DFT results

N at the Σ3 (111)[1-10] symmetric tilt grain boundary in fcc Ir, most stable site, one solute atom per 0.77 nm²
functional: r2SCAN
minimum N-Ir distance from the solute: 1.90 Å
Bader charge of the N solute: -0.93 e
V_Voronoi of the N solute: 10.3 Å^3